Calculated properties

In3Ag2 in P-3m1, #164 / DFT-PBEsol / length of lattice vector a 4.693 Å / cell length c 5.837 Å
GeSi5 in P-1, #2 / DFT-PBE / length of lattice vector a 3.908 Å / b-axis length 6.756 Å / cell length c 10.32 Å
ordered In0.75Ga0.25N in P-42m, #111, under +0.75% of biaxial strain in the (001) plane / DFT-PBEsol / length of lattice vector a 4.900 Å / cell length c 4.797 Å
InGa3Al2N6 in Cm / DFT (LDA) / length of lattice vector a 11.76 Å / b-axis length 3.184 Å / cell length c 7.584 Å